CGaHf₃ in #221 by TPSS -> volume 17.3 Å³ per atom
GeNiTi in #189, 5 GPa by r2SCAN meta-GGA -> volume 13.3 Å³ per atom
Mn2Fe3Pt5 in P4/mmm, on the lattice of Mn2Fe3Ni5 by MACE-MPA-0 (machine-learned potential) -> modulus of rigidity (Hill average) 218.0 GPa, polycrystalline Young's modulus (Hill) 563.1 GPa, stiffness matrix element C11 789.8 GPa, stiffness matrix element C12 156.1 GPa, stiffness matrix element C13 355.2 GPa, stiffness matrix element C33 768.0 GPa
ordered Sr₀.₅Ca₀.₅PdGa₂Si in #5 by r2SCAN-L -> mean density of states in a window of roughly ±0.2 eV centred on EF 0.283 states/eV per atom
AsITe in #156 by PET-MAD-S 1.6+D3(BJ) (machine-learned potential) -> formation energy per atom -0.26 eV/atom
Ac₂O₃ in #164, -1% (0001) biaxial strain by HSE06+BSE -> index of refraction at 589 nm (excitons included) 2.183
Al₇As₆P in #160, -1% (0001) biaxial strain by PET-MAD-S 1.6 (machine-learned potential) -> E_strained − E_unstrained 2.115 meV atom⁻¹, half-trace of the in-plane stress tensor (compression negative) -1.573 GPa
ReS₄Se₂V₂ in #156 by rVV10 -> ρ 5.589 g cm⁻³, mean distance to the closest neighbouring atom 2.443 Å, a-axis lattice constant 3.231 Å, lattice constant c 18.87 Å, average V-site bond length (6 nearest neighbors) 2.384 Å
Ba₃Bi₂Li₂NaSb in #44 by DFT (PBEsol) -> ρ 5.518 g cm⁻³, mean distance to the closest neighbouring atom 3.230 Å, a-axis lattice constant 10.02 Å, unit cell dimension b 14.46 Å, lattice constant c 8.213 Å
W5Ta in P4/mmm by DFT (PBEsol) -> mean density of states in a window of roughly ±0.2 eV centred on EF 0.404 states/eV per atom
AlMnRh₂ in #123 by HSE06 hybrid DFT -> volume 13.7 Å³ per atom
Co₄Pt₃ in #139 by r2SCAN meta-GGA -> formation energy per atom -0.08 eV/atom
CdLi₂S₂Se₂Si in #6 by SevenNet-l3i5 (machine-learned potential) -> S-wave velocity of the polycrystalline material 2.085 km/s, θD from the mean sound velocity 244.8 K
Nb₂Ru₃Ti₂W in #99 by SevenNet-0 (machine-learned potential) -> frequency of the lowest Γ-point optical mode (negative values denote imaginary frequencies) 46.67 1/cm
Hg₂Mg₂S₅Sn in #160, 4 GPa by DFT (PBEsol) -> mean density of states in a window of roughly ±0.2 eV centred on EF 0.142 states/eV per atom
ordered Ta₀.₅Nb₀.₅Pt₄ in #65 by PET-OMAD-S (machine-learned potential) -> volume 15.4 Å³ per atom